First-principles data

We ran r2SCAN on Ga2AgRh4Fe in #123 and found that its absorption cross section per unit volume of a small sphere in water from 400 to 700 nm is 13 μm²/μm³ and its absorption cross section per unit volume of a small sphere in water from 700 to 1350 nm is 4.2 μm²/μm³.